| formula | space group | case | theory | remark | result |
|---|---|---|---|---|---|
| polar Pca2₁ phase of HfO$_{2}$ with 3.12 cat.% Ca and 3.12 cat.% W | - | stress-free, one quasi-random Hf30CaWO64 cell, uniform polarization reversal through the tetragonal structure | LDA | not checked against measurements; probably an upper bound | energy barrier for polarization reversal 64.1 meV per formula unit |
| clean InP(110) slab | - | reaction SiH4(g) → SiH3* + H* (dissociative adsorption; SiH3 goes to the P atom and H to the In atom) at two top atoms that face each other across a trough (bare In and bare P), 1.47 nm² cell | HSE06-D3(BJ)//r²SCAN+rVV10 | its k-points omit Γ, so the gap may be too wide | calculated E$_{gap}$ (thin slab, incl. surface states, before reaction) 2.37 eV; ε$_{HOMO}$ of the starting slab relative to the vacuum level -5.83 eV; energy of the slab's lowest unoccupied state relative to the vacuum level before reaction -3.46 eV; calculated E$_{LUMO}$ − E$_{HOMO}$ of the thin slab in the TS configuration (surface states counted) 2.37 eV; calculated HOMO–LUMO gap of the thin slab with adsorbed reaction products (including surface states) 2.33 eV |
| MoH2Cp2 adsorbed on Mo(110) precovered with 10.3 CO per nm² | - | 1.75 nm² cell | r²SCAN+rVV10//rev-vdW-DF2 | the same calculation in rev-vdW-DF2 missed its lab check on clean surfaces; an adsorbate's ring lies on the surface, and has nearly left its metal; an adsorbed state may be short-lived | binding energy to the surface (negative if bound) -2.86 eV |
| AlN in the flat-layer P6_3/mmc-type hexagonal structure (planarity imposed), with Ca on 16.7% and Hf on 16.7% of cation sites | - | clamped to the wurtzite phase's (0001) plane at -1% biaxial strain, one quasi-random Al32Ca8Hf8N48 cell | LDA | not checked against measurements | unit-cell parameter a 3.244 Å; unit-cell edge c 4.597 Å |
| amorphous In-Ga oxide (In:Ga = 3:1) | - | O atom (neighbours Ga at 1.96 Å (which has 4 O), Ga at 1.97 Å (4 O), In at 2.17 Å (4 O); 2.24 Å from the defect) at an O vacancy (charge +2; the missing O was bonded to 3 In and 1 Ga; nearest metals Ga at 2.0 Å, In at 2.3 Å, In at 2.7 Å, In at 2.8 Å and In at 3.1 Å), 1 eV broadening, energy scale calibrated to ZnO's measured peak | r²SCAN with a full core hole | not checked against measurements; a learned potential made the glass | absolute height of the 1st of 3 peaks in the oxygen K-edge absorption spectrum 1.16 Mb; peak absorption cross section at the oxygen K edge (2nd peak out of 3) 0.84 Mb; O K-edge XANES intensity at the top of peak 3 of 3 (as a cross section) 0.46 Mb |
| bixbyite diindium trioxide | - | zinc dopant on an indium site (ZnIn), on the In site with 6 O neighbours at a mean 2.19 Å, net spin 2 μB at charge +1 and 1 μB at charge 0 | r2SCAN | the same atoms are lower as another defect; from an extrapolated curve; such barriers missed their lab check, and real ones can be far lower | classical activation energy for electron capture at charge +1, from the CC diagram 0.95 eV; Marcus-theory energy barrier to electron capture, initial charge +1 1.29 eV |
| H interstitial near the Al$_{2}$O$_{3}$–Si(001) interface | - | 0.2 Å into the amorphous Al2O3 from interface 1, the upper (001) face of Si against Al2O3, bonded to 1 O at charge +1, bonded to 1 Si at charge -1 | HSE06 | one site in one model; a metastable level; includes a wider rearrangement of the stack; its rebonding leaves an atom further out short of a bond; not converged with the cell's size; its depth differs with its charge; this method missed its lab check; includes rebonding | ΔQ (+1/0) 23.0 amu^½ Å |
| amorphous InGaZnO$_{4}$ with a surface OH density of 6.9 nm⁻² | - | band of the C-C stretch of CH3 bonded to C (the lower in wavenumber of 2 such; 2 modes per cell) at the reacting site before the step O-SiH2(NEt2)* + H2O → O-SiH2(OH)* + HNEt2 (earlier: SiH2(NEt2)2 binds at O-H and loses NEt2 as HNEt2), 1.2 nm² cell | PBEsol | not checked against measurements; one small patch, and a learned potential made the glass; rough, from few k-points | IR intensity per cell summed over both in-plane directions 430 km/mol |
| α-cristobalite SiO$_{2}$(101) surface with 4.9 single silanol groups per nm² | - | band of the bend of OH bonded to Si (mixed with the Si-O stretch of OH bonded to Si; motion of the slab's own bonds; the lower in wavenumber of 2 such; one mode per cell) at the reacting site after the step Y-O-H* + HfCl4 → Y-O-HfCl3* + HCl (earlier: YCp3 binds at O-H and loses Cp as CpH, then H2O replaces the grafted group's Cp with OH, releasing CpH (twice)), 1.6 nm² cell | r²SCAN+rVV10 | one OH had gained or lost an atom beforehand, which the equation doesn't show; the product may have lower forms; less sure, as it couples to atoms that were held | contribution of the assigned motion to the band 53 % |
| non-crystalline Al$_{2}$SiO$_{5}$ | - | reaction Si-O + HCl → Si-Cl + H-O of one molecule with one Si-O bond, at one 1.57 Å bond picked for a low transition state, with the attacked Si bonded to 4 O, and the leaving O to 1 Si and 1 Al at an angle of 134° to the bond | r²SCAN+rVV10 | this method missed its lab check on reaction energies; a learned potential made the glass; other bonds change too; the search is unsure in glasses with a metal; the attacked bond doesn't fully break; includes a lasting rearrangement of the glass | Δ$_{r}$E relative to the infinitely separated molecule and glass, negative if exoergic 0.20 eV |
| bare TiSi$_{2}$ (001) substrate (C54 phase) | - | C atom (in CH3AlCl2; bonded to 3 H and Al, and to Ti of the surface) of reacted AlMeCl2 (inserted into a surface bond), coverage 0.64 per nm² | RPBE ΔSCF on r²SCAN+rVV10 geometries | its lab check passed, but had no case like this; the thin slab distorts; the surface is metastable, as it has a lower form; other products may be lower | C 1s BE (vs. E$_{F}$, one-point calibration to experiment) 284.04 eV |
| 4H-SiC | P63mc | O on C's site next to interstitial H, on the quasi-cubic site of C, net spin 1 μB at charge 0 and 0 μB at charge -1, in a metastable form at charge 0 | DD-r²SCAN | - | acceptor level (0/-) above E$_{v}$ 3.17 eV; acceptor level (0/-) below E$_{c}$ 0.33 eV |